compound; symmetry; method; result
K2PbSnBr6; R3; r2SCAN+rVV10; "average net Bader charge per K atom 0.86 e; average net Bader charge per Pb atom 1.20 e; average net Bader charge per Sn atom 1.22 e; average net Bader charge per Br atom -0.69 e"
Mn4AuGaC2; P-6m2; DFT-r2SCAN; "average net Bader charge per Mn atom 0.93 e; average net Bader charge per Au atom -0.64 e; average net Bader charge per Ga atom -0.31 e; average net Bader charge per C atom -1.39 e"
Nd5Cu5O13; P2/m; DFT-r2SCAN; "average net Bader charge per Nd atom 2.20 e; average net Bader charge per Cu atom 1.12 e; average net Bader charge per O atom -1.28 e"
Au4SiP8; I41/a; DFT-r2SCAN; "average net Bader charge per Au atom -0.12 e; average net Bader charge per Si atom 2.03 e; average net Bader charge per P atom -0.19 e"
PtAlCrO6; P42nm; DFT-r2SCAN; "average net Bader charge per Pt atom 1.84 e; average net Bader charge per Al atom 2.60 e; average net Bader charge per Cr atom 2.14 e; average net Bader charge per O atom -1.10 e"
Sr5SnS6; C2/m; r2SCAN+rVV10; "average net Bader charge per Sr atom 1.52 e; average net Bader charge per Sn atom 1.05 e; average net Bader charge per S atom -1.44 e"
Fe3Pt7; C2/m; DFT-r2SCAN; "average net Bader charge per Fe atom 0.94 e; average net Bader charge per Pt atom -0.40 e"
AcPa9O20; P-1; DFT-r2SCAN; "average net Bader charge per Ac atom 2.25 e; average net Bader charge per Pa atom 2.73 e; average net Bader charge per O atom -1.34 e"